First-principles data

| compound | symmetry | case | method | calculated band-gap energy [eV] | measured |
|---|---|---|---|---|---|
| O6 Pb2 Sc1 Ta1 | Pmm2, orthorhombic | +0.5% biaxial strain in the (001) plane | HSE06 | 3.51 | - |
| α-cristobalite SiO2 | P4_12_12, tetragonal | - | PBE+D3 | 6.01 | SiO2 (phase not stated): band gap = 9.0 eV (300 K) |